{"formula": "F loss from SiHF₃* to give SiHF₂* and F* on the Si-terminated (101̄1) facet of hexagonal-phase MoSi₂", "xc": "harmonic transition-state theory on optB88-vdW//rev-vdW-DF2", "remark": "the same calculation in rev-vdW-DF2 missed its lab check on barriers; the surface itself rearranges; a pose with a barely broken bond is lower", "log10 kb (s⁻¹ per site, unit coverages) at 300 °C": 4.1}
{"formula": "reaction Ru(CH2CHCHCH2)(PhEt)* → Ru(cyclo[C(CHCH3)CHCHCHCHCH])(CH2CHCHCH2)* + H* on Ru(10-11)", "case": "PhEt: ethylbenzene", "xc": "harmonic transition-state theory on rev-vdW-DF2", "remark": "this method missed its lab check on barriers; a bond is so stretched that an adsorbate may be little more than its pieces; the barrier may be far too high, as the path may not begin at the reactant's lowest pose", "log10 kb (s⁻¹ per site, unit coverages) at 300 °C": 1.1}
{"formula": "reaction C2* → 2 C* on Si-terminated C54-TiSi2(111)", "xc": "harmonic transition-state theory on RPBE//rev-vdW-DF2", "remark": "the surface itself rearranges", "log10 kb (s⁻¹ per site, unit coverages) at 300 °C": -0.2}
{"formula": "breakdown of Mo(C₂H₅)Cl₄ already adsorbed on molybdenum (110) into MoCl₄* and C₂H₅*", "xc": "harmonic transition-state theory on optB88-vdW//rev-vdW-DF2", "remark": "the same calculation in rev-vdW-DF2 missed its lab check on barriers; only an estimate, as no saddle converged; a reactant or product has no intact minimum", "log10 kb (s⁻¹ per site, unit coverages) at 300 °C": -3.4}
{"formula": "surface reaction Mo(NH)I₃(ads) → MoI₃(ads) + NH(ads) on Mo/N-terminated β-Mo₂N(001)", "xc": "harmonic transition-state theory on rev-vdW-DF2", "remark": "this method missed its lab check on barriers; only an estimate, as no saddle converged", "log10 kb (s⁻¹ per site, unit coverages) at 300 °C": 7.8}